Simulation summary

[a learned potential, harmonic, on a structure that the potential relaxed and DFT didn't] BeIr₂Zn (Fm-3m), element: Zn: MLIP-predicted lowest ω_opt(Γ) (< 0 if imaginary) = 136 1/cm, highest Γ-point phonon frequency without LO-TO splitting (machine-learning potential) = 365 1/cm, MLIP-predicted frequency of the softest cell-doubling mode (negative for an unstable mode) = 61 1/cm, MLIP minimum phonon frequency ω_min (negative if imaginary, otherwise 0) = 0 1/cm, upper limit of the phonon spectrum predicted by an ML potential = 365 1/cm, average vibrational frequency calculated with a machine-learned force field = 206 1/cm